We ran DFT (PBEsol) on Ag2In2Te3Se [No. 42] and found that its density is 5.981 g/cm³, its mean distance to the nearest neighbour is 2.663 Å, its lattice constant a is 8.827 Å, its lattice constant b is 8.949 Å, its lattice constant c is 12.75 Å and its mean distance from Te to its 4 nearest neighbours is 2.775 Å.

We ran DFT (PBEsol) on PtAuGe8 [No. 21] and found that its density is 8.942 g/cm³, its mean distance to the nearest neighbour is 2.598 Å, its lattice constant a is 5.917 Å, its lattice constant b is 10.45 Å, its lattice constant c is 5.843 Å and its mean distance from Ge to its 4 nearest neighbours is 2.627 Å.

When ordered Zn0.5Cd0.5O [No. 123] is calculated with DFT (PBE), the density is 7.170 g/cm³, the mean distance to the nearest neighbour is 2.294 Å, the mean distance from Cd to its 6 nearest neighbours is 2.299 Å and the mean distance from Zn to its 6 nearest neighbours is 2.299 Å.

We ran r2SCAN meta-GGA on NaGaF4 [No. 63] and found that its density is 3.605 g/cm³, its mean distance to the nearest neighbour is 1.960 Å, its lattice constant a is 3.795 Å, its lattice constant b is 15.25 Å, its lattice constant c is 5.372 Å and its mean distance from Ga to its 6 nearest neighbours is 1.891 Å.

We ran DFT (PBE) on HfZr2S3 [No. 155] and found that its density is 7.168 g/cm³, its mean distance to the nearest neighbour is 2.626 Å, its lattice constant a is 5.946 Å, its lattice constant c is 10.38 Å, its mean distance from Hf to its 6 nearest neighbours is 2.624 Å and its mean distance from Zr to its 6 nearest neighbours is 2.634 Å.

When SrAlGa3 [No. 119] is calculated with DFT (PBE), the density is 4.909 g/cm³, the mean distance to the nearest neighbour is 2.774 Å, the lattice constant a is 4.460 Å, the lattice constant c is 11.01 Å, the mean distance from Al to its 4 nearest neighbours is 2.672 Å and the mean distance from Ga to its 4 nearest neighbours is 2.654 Å.

We ran DFT (PBE) on Zr3WCoRuSi3 [No. 6] and found that its density is 8.131 g/cm³, its mean distance to the nearest neighbour is 2.551 Å, its lattice constant a is 6.669 Å, its lattice constant b is 3.617 Å, its lattice constant c is 6.764 Å and its β of the conventional cell is 118.5 °.

When HfZr2NbTi4Si8 [No. 25] is calculated with DFT (PBE), the density is 5.635 g/cm³, the mean distance to the nearest neighbour is 2.643 Å, the lattice constant a is 3.734 Å, the lattice constant b is 7.631 Å, the lattice constant c is 8.996 Å and the mean distance from Zr to its 12 nearest neighbours is 2.883 Å.

When ScGaY2N4 [No. 6] is calculated with r2SCAN meta-GGA, the density is 4.736 g/cm³, the mean distance to the nearest neighbour is 2.068 Å, the lattice constant a is 5.146 Å, the lattice constant b is 3.685 Å, the lattice constant c is 6.444 Å and the β of the conventional cell is 90.06 °.

When Y4P2S3 [No. 215] is calculated with DFT (PBE), the density is 3.212 g/cm³, the mean distance to the nearest neighbour is 2.675 Å, the lattice constant a is 6.428 Å and the mean distance from S to its 4 nearest neighbours is 2.724 Å.

We ran r2SCAN meta-GGA on ordered Mg0.25Cd0.75O [No. 36] and found that its density is 5.862 g/cm³, its mean distance to the nearest neighbour is 2.078 Å, its lattice constant a is 7.166 Å, its lattice constant b is 12.34 Å, its lattice constant c is 5.453 Å and its mean distance from Cd to its 4 nearest neighbours is 2.209 Å.

We ran DFT (PBE) on ordered In0.5Ga1.5O3 [No. 146] and found that its density is 6.462 g/cm³, its mean distance to the nearest neighbour is 1.975 Å, its lattice constant a is 5.189 Å, its lattice constant c is 13.88 Å, its mean distance from Ga to its 6 nearest neighbours is 2.040 Å and its mean distance from In to its 6 nearest neighbours is 2.199 Å.